Computed values

When ordered Zr0.75Ti0.25O2 (space group I-42m) is calculated with r²SCAN (remark: signs depend on the cell's orientation), the second-harmonic coefficient (d14) is -0.35 pm/V.
When CaGa2Sb2O7 (space group R32) is calculated with r²SCAN (remark: signs depend on the cell's orientation), the second-harmonic coefficient (d11) is -3.26 pm/V.
When BaCaMgAs2 (space group Cmc21) is calculated with r²SCAN (remark: signs depend on the cell's orientation), the second-harmonic coefficient (d33) is -32.7 pm/V, the second-harmonic coefficient (d31) is -7.97 pm/V and the second-harmonic coefficient (d32) is 2.71 pm/V.
When LaSiBO5 stillwellite (space group P31) is calculated with r²SCAN (remark: signs depend on the cell's orientation), the second-harmonic coefficient (d11) is 0.74 pm/V, the second-harmonic coefficient (d33) is -0.64 pm/V, the second-harmonic coefficient (d31) is 0.35 pm/V and the second-harmonic coefficient (d22) is 0.31 pm/V.
When BeCN2 (space group I-4m2) is calculated with r²SCAN (remark: signs depend on the cell's orientation), the second-harmonic coefficient (d31) is -0.88 pm/V.
When CaSiAs2 (space group I-42d) is calculated with r²SCAN (remark: signs depend on the cell's orientation), the second-harmonic coefficient (d14) is 32.6 pm/V.
We ran r²SCAN on C5H10ErNO8 (space group P21) (remark: signs depend on the cell's orientation) and found that its second-harmonic coefficient (d22) is -0.36 pm/V, its second-harmonic coefficient (d23) is 0.22 pm/V, its second-harmonic coefficient (d16) is 0.16 pm/V and its second-harmonic coefficient (d14) is -0.15 pm/V.
We ran r²SCAN on BaSrMgAs2 (space group Cmc21) (remark: signs depend on the cell's orientation) and found that its second-harmonic coefficient (d31) is -13.0 pm/V, its second-harmonic coefficient (d32) is -6.89 pm/V and its second-harmonic coefficient (d33) is -3.76 pm/V.
When RhSi3P3 (space group P21) is calculated with r²SCAN (remark: signs depend on the cell's orientation), the second-harmonic coefficient (d22) is 49.2 pm/V, the second-harmonic coefficient (d14) is 23.8 pm/V, the second-harmonic coefficient (d23) is -5.71 pm/V and the second-harmonic coefficient (d16) is -4.74 pm/V.
When Mg2SiSe4 (space group I-42m) is calculated with r²SCAN (remark: signs depend on the cell's orientation), the second-harmonic coefficient (d14) is 8.10 pm/V.
We ran r²SCAN on BiB2O4F (space group P32) (remark: signs depend on the cell's orientation) and found that its second-harmonic coefficient (d33) is 3.94 pm/V, its second-harmonic coefficient (d22) is -2.43 pm/V, its second-harmonic coefficient (d31) is -1.50 pm/V and its second-harmonic coefficient (d11) is 0.49 pm/V.
When GaSe2 (gallium selenide) (space group P1) is calculated with r²SCAN (remark: signs depend on the cell's orientation), the second-harmonic coefficient (d11) is -110 pm/V, the second-harmonic coefficient (d22) is -104 pm/V, the second-harmonic coefficient (d12) is -84.7 pm/V, the second-harmonic coefficient (d23) is -75.0 pm/V, the second-harmonic coefficient (d32) is 73.7 pm/V and the second-harmonic coefficient (d14) is 60.8 pm/V.
We ran r²SCAN on Pb3Ga3Ge2SbO14 (space group P321) (remark: signs depend on the cell's orientation) and found that its second-harmonic coefficient (d11) is -4.19 pm/V.
We ran r²SCAN on Er3GaS6 (erbium gallium sulfide) (space group Cmc21) (remark: signs depend on the cell's orientation) and found that its second-harmonic coefficient (d33) is -10.1 pm/V, its second-harmonic coefficient (d32) is 7.35 pm/V and its second-harmonic coefficient (d31) is 5.82 pm/V.
We ran r²SCAN on Pb15TiO17 (lead titanium oxide) (space group Pmm2) (remark: signs depend on the cell's orientation) and found that its second-harmonic coefficient (d32) is -2.86 pm/V, its second-harmonic coefficient (d31) is -2.20 pm/V and its second-harmonic coefficient (d33) is -0.26 pm/V.
We ran r²SCAN on La2ZnTi3O10 (lanthanum zinc titanium oxide) (space group I-4m2) (remark: signs depend on the cell's orientation) and found that its second-harmonic coefficient (d31) is 0.40 pm/V.
When Cd3BeS4 (space group P-43m) is calculated with r²SCAN (remark: signs depend on the cell's orientation), the second-harmonic coefficient (d14) is 10.6 pm/V.
When CuAl5Se8 (space group C2) is calculated with r²SCAN (remark: signs depend on the cell's orientation), the second-harmonic coefficient (d16) is 9.66 pm/V, the second-harmonic coefficient (d23) is -7.70 pm/V, the second-harmonic coefficient (d22) is 5.47 pm/V and the second-harmonic coefficient (d14) is 2.91 pm/V.
We ran r²SCAN on CsTi3O(PO4)(P2O7)2 (space group Cm) (remark: signs depend on the cell's orientation) and found that its second-harmonic coefficient (d11) is 4.38 pm/V, its second-harmonic coefficient (d12) is -2.98 pm/V, its second-harmonic coefficient (d33) is -1.11 pm/V, its second-harmonic coefficient (d31) is 0.94 pm/V, its second-harmonic coefficient (d32) is 0.85 pm/V and its second-harmonic coefficient (d13) is 0.23 pm/V.
When CaMgTi2O6 (calcium magnesium titanium oxide) (space group R3) is calculated with r²SCAN (remark: signs depend on the cell's orientation), the second-harmonic coefficient (d33) is -2.79 pm/V, the second-harmonic coefficient (d11) is -1.09 pm/V, the second-harmonic coefficient (d22) is -0.65 pm/V and the second-harmonic coefficient (d31) is -0.09 pm/V.
When wurtz-stannite Li2CdSiS4 is calculated with r²SCAN (remark: signs depend on the cell's orientation), the second-harmonic coefficient (d33) is 7.11 pm/V, the second-harmonic coefficient (d31) is -3.82 pm/V and the second-harmonic coefficient (d32) is -2.83 pm/V.
We ran r²SCAN on CaMgP2Se6 (space group R3) (remark: signs depend on the cell's orientation) and found that its second-harmonic coefficient (d22) is -14.4 pm/V, its second-harmonic coefficient (d33) is 3.82 pm/V, its second-harmonic coefficient (d11) is -2.79 pm/V and its second-harmonic coefficient (d31) is -0.09 pm/V.
We ran r²SCAN on LaCuO3 (lanthanum copper oxide) (space group Ama2) (remark: signs depend on the cell's orientation) and found that its second-harmonic coefficient (d31) is -68.5 pm/V, its second-harmonic coefficient (d33) is -37.3 pm/V and its second-harmonic coefficient (d32) is -10.2 pm/V.
We ran r²SCAN on MgHgTe2 (space group I-42d) (remark: signs depend on the cell's orientation) and found that its second-harmonic coefficient (d14) is 85.7 pm/V.